Simulation summary

The band of the Si-H stretch of SiH bonded to three Si (one mode per cell) at the reacting site after the step SiH4(g) → SiH3* + H* (at neighbouring atoms of two dimers in one row (bare Si and bare Ge)) on clean Si(001)-2×1 (2.4 nm² cell) was studied in r2SCAN+rVV10 (remark: the product may have lower forms), where its mean internuclear distance r of the bonds taking part in the stretch equals 1.494 Å and its interatomic force constant along the bond axis, from the Cartesian Hessian equals 15.9 eV/Å².

The band of the O-H stretch of hydrogen-bonded OH bonded to Si (one mode per cell) at the reacting site after the step O-H* + O-MoCl4* → (O)2MoCl3* + HCl (earlier: MoCl5 binds at O-H and loses Cl as HCl) on a-SiO₂ (4.1 OH/nm²) (slab model with a cell area of 1.5 nm²) was studied in GGA-PBEsol (remark: one small patch, and a learned potential made the glass; the product may have lower forms), where its mean internuclear distance r of the bonds taking part in the stretch equals 0.994 Å.